At the DFT (PBEsol) level, a (100)-oriented orthorhombic CrMo3C4 surface (space group #44) (d_slab = 7.1 Å) shows a work function Φ of 4.34 eV. According to r²SCAN+rVV10, tetragonal NiRu2Ti (space group #123) has a DOS within ~0.4 eV of E_F of 0.897 states/eV per atom. At the HSEsol level, the (110) surface of Pb2SSe (space group I41/amd) (8.5 Å film) shows a conduction band minimum below the vacuum level of 3.27 eV. At the vdW-DF2 level, neutral Ir on the Ge site (site 1 of 2) in tetragonal Ir4LaSrGe4 (space group #123) (30-site supercell) shows a DOS within ~0.4 eV of E_F of 0.397 states/eV per atom. At the DFT (r2SCAN) level, a Sn-for-Sb substitution in orthorhombic GaIn4P3Sb2 (space group #22) (substituted fraction x = 1/6) shows a length of lattice vector a of 6.012 Å, a lattice parameter b of 6.013 Å, a cell length c of 30.98 Å, an average nearest-neighbor distance at the 4-coordinate dopant site of 2.760 Å and a relative change in volume per atom of -0.091 %. According to MACE-MPA-0 (machine-learned potential), neutral Fe on the Al site (site 3 of 3) in tetragonal Al3Ir4Fe (space group #123) (32-atom supercell, referenced to the pure elements) has a formation energy of 1.99 eV. According to DFT (PBEsol), a neutral Cu-on-In antisite in ScCu2InO4 (space group R-3m) (32-atom cell) (remark: doubtful) has a cell spin magnetic moment of 1.999 μB. At the r²SCAN+rVV10 level, Ca2MgRh2 (space group P4/mbm) shows a DOS within ~0.2 eV of E_F of 0.339 states/eV per atom. According to DFT (PBEsol), Au substituting for Zn in CdHgZn2S4 (space group P-42m) (1 in 8) has a substitutional energy of 2.50 eV. At the DFT (PBEsol) level, rhombohedral SnPd5 (space group #155) shows an E_f of -0.36 eV/atom. According to DFT (r2SCAN), a Ni-for-Zn substitution in monoclinic Al5Zn2Ta (space group #12) (doped with 12.5% nickel) has a length of lattice vector a of 5.573 Å, a lattice parameter b of 5.383 Å, a cell length c of 8.543 Å, an average nearest-neighbor distance at the 12-coordinate dopant site of 2.781 Å and a relative change in volume per atom of -0.969 %. At the DFT (PBEsol) level, cubic SnIn3 (space group #221) shows an E_f of -0.01 eV/atom. According to hybrid DFT (HSE06), a (100)-oriented monoclinic Hg5S3Se2 surface (space group #5) (d_slab = 9.5 Å) has a theoretical min. direct gap of 2.055 eV. According to DFT (r2SCAN), a Ge-for-As substitution in trigonal AuLaAsH (space group #156) (substituted fraction x = 1/8) has a length of lattice vector a of 4.384 Å, a cell length c of 4.500 Å, an average nearest-neighbor distance at the 3-coordinate dopant site of 2.533 Å and a relative change in volume per atom of -0.602 %. At the PET-OMat-S (machine-learned potential) level, the (100) surface of Np2Rh2In (space group P4/mbm) (11.2 Å film) shows a surface formation energy of 1.28 J m-2. At the LAK level, a neutral N vacancy defect (site 6 of 8) in monoclinic Ge3Si3N8 (space group #9) (28-site supercell) shows a cell spin magnetic moment of 1 μB and a maximum site-projected spin moment of 0.194 μB.